{"formula": "tetragonal Pt₇YSb₂P₂", "sg": "I4/mmm, No. 139", "xc": "r2SCAN", "V/N [A^3/atom]": 19.0}
{"formula": "monoclinic SnCrZnF₆", "sg": "Cc, No. 9", "xc": "r2SCAN+U", "bulk modulus B [GPa]": 25}
{"formula": "monoclinic PuPb₂O₅", "sg": "C2/m, No. 12", "xc": "r2SCAN+U", "V/N [A^3/atom]": 17.0}
{"formula": "triclinic Pd₃CoBi₂O₈", "sg": "P-1, No. 2", "xc": "r2SCAN+U", "mean interband ε″ (800–2500 nm)": 1.9}
{"formula": "monoclinic C₂H₉Cl₂N₅", "sg": "P2₁/c, No. 14", "xc": "r2SCAN+rVV10", "electron density-of-states effective mass [m0]": 3.2, "N_C (300 K) [per cm³]": 1.5e+20, "splitting between the lowest and second-lowest conduction bands [eV]": 0.00, "effective mass (holes) [m0]": 27, "m_h* (DOS) [m0]": 18, "effective density of states in the valence band at 300 K [per cm³]": 1.9e+21}
{"formula": "monoclinic SrSbAs", "sg": "P2₁/m, No. 11", "xc": "r2SCAN+rVV10", "enthalpy of formation [eV atom⁻¹]": -0.87}
{"formula": "La5Sb2As2", "sg": "Cmce", "xc": "r2SCAN+rVV10", "calculated energy gap [eV]": 0.00}
{"formula": "trigonal ZrHf₃C₂Te₂", "sg": "P3m1, No. 156", "xc": "r2SCAN", "enthalpy of formation [eV atom⁻¹]": -0.97}
{"formula": "tetragonal AlAu₄", "sg": "I4/m, No. 87", "xc": "r2SCAN", "mean interband ε″ (800–2500 nm)": 33}
{"formula": "monoclinic Y₄LaAs₅", "sg": "C2/m, No. 12", "xc": "r2SCAN+rVV10", "reflectivity (450 nm) [%]": 35, "reflectivity (550 nm) [%]": 34, "reflectivity (633 nm) [%]": 36, "reflectivity (650 nm) [%]": 37}
{"formula": "Na2MgUS4", "sg": "P2/m", "xc": "HSE06", "calculated energy gap [eV]": 2.37}
{"formula": "orthorhombic CrMgTlF₆", "sg": "Ima2, No. 46", "xc": "r2SCAN+U", "calculated smallest direct gap [eV]": 3.76, "calculated band gap in the presence of spin-orbit coupling [eV]": 3.72}
{"formula": "triclinic C₂₆H₃₄N₂O₄", "sg": "P1, No. 1", "xc": "r2SCAN+rVV10", "effective mass m_n* for electrons 2° away from [011] [m0]": 7.1, "electron effective mass at 10° from the normal to the bc plane [m0]": 40}
{"formula": "monoclinic ZrRb₃S₃", "sg": "C2/m, No. 12", "xc": "r2SCAN+rVV10 shifted to the HSE06 gap", "long-wavelength index of refraction": 2.21, "high-frequency relative permittivity": 4.87, "RI at 589 nm": 2.07, "double refraction at long wavelengths": 0.496, "optical anisotropy Δn (589 nm)": 0.732, "direct absorption edge (α = 1 μm⁻¹) [eV]": 1.08}
{"formula": "monoclinic FeCuAg₂F₇", "sg": "C2/c, No. 15", "xc": "HSE06", "size of the largest magnetic moment inside any iron atomic sphere [μ_B]": 4.08, "size of the largest magnetic moment inside any copper atomic sphere [μ_B]": 0.82, "size of the largest magnetic moment inside any fluorine atomic sphere [μ_B]": 0.10}
{"formula": "orthorhombic Sn₃Pt₂PdY₂La", "sg": "Amm2, No. 38", "xc": "r2SCAN", "average Bader volume of La [Å³]": 20.8, "average Bader volume of Y [Å³]": 15.6, "average Bader volume of Pd [Å³]": 21.5, "average Bader volume of Pt [Å³]": 28.3, "average Bader volume of Sn [Å³]": 24.0}